- Na2PbS2 in P-3m1, Cl substitutional on S: a hydrogen-like model (on r2SCAN's band mass) (remark: a hydrogen-like estimate) dopant donor ionization energy E_C − E_D 0.00 eV, ionisation energy of the defect's deepest level with respect to the closer band edge 0.00 eV
- LiCd2GaTe4 in I-4, In on Cd's site: r2SCAN, against HSE06's band edges dopant donor ionization energy E_C − E_D 0.31 eV, ionisation energy of the defect's deepest level with respect to the closer band edge 0.31 eV
- In2SeS2 in R-3m, Cl on S's site: a hydrogen-like model (on r2SCAN+rVV10's band mass) (remark: a hydrogen-like estimate) dopant donor ionization energy E_C − E_D 0.00 eV, ionisation energy of the defect's deepest level with respect to the closer band edge 0.00 eV
- ordered Ba1.5Sr0.5C3 in P1, N substitutional on C: a hydrogen-like model (on r2SCAN+rVV10's band mass) (remark: a hydrogen-like estimate) dopant donor ionization energy E_C − E_D 0.04 eV, ionisation energy of the defect's deepest level with respect to the closer band edge 0.04 eV
- sodium niobate (NaNbO3) in R3c, F substitutional on O: a hydrogen-like model (on r2SCAN's band mass) (remark: a hydrogen-like estimate) dopant donor ionization energy E_C − E_D 0.02 eV, ionisation energy of the defect's deepest level with respect to the closer band edge 0.02 eV